First-principles data

With HSE06, we obtain for monoclinic AlCrV in #12 a theoretical band gap of 0.62 eV.